DFT (LDA) run on AuI (#138), biaxially strained by +3% in the (001) plane finished: calculated band gap E_g = 1.17 eV
PBE+D3(BJ) run on PdRu3 (Pm-3m) finished: min. optical phonon freq. at Γ (imag. as negative) = 142.1 cm-1
DFT (LDA) run on SnZnO2 (#99) (remark: doubtful) finished: electron band mass = 0.33 m_0
PET-OMat-S (machine-learned potential) run on HfTa3NbC5 (#44), biaxially strained by +1.5% in the (001) plane finished: mean atomic volume = 11.7 A^3/atom
DFT-PBEsol run on KLiS (#194) finished: C33 = 38.70 GPa, C44 = 19.97 GPa, Hill-averaged Poisson ratio = 0.212, longitudinal acoustic velocity (polycrystalline average) = 5.431 km/s, polycrystalline shear wave velocity = 3.284 km/s, elastic Debye temperature θ_D = 384.3 K
PET-OMat-S (machine-learned potential) run on GaVO4 (#65) finished: bulk elastic modulus = 174 GPa
DFT-PBEsol run on Nb2C (#62), biaxially strained by +0.75% in the (001) plane finished: maximum distance from C to its first-shell neighbors = 2.228 Å, strain perpendicular to the (001) plane = -0.515 %
AM05 run on WS2 (P21/c), -3% uniaxial strain along [001] finished: mean density of states in a window of roughly ±0.4 eV centred on E_F = 0.235 states/eV per atom, E_strained − E_unstrained = 9.243 meV per atom, uniaxial stress (+ tensile, − compressive) = -6.416 GPa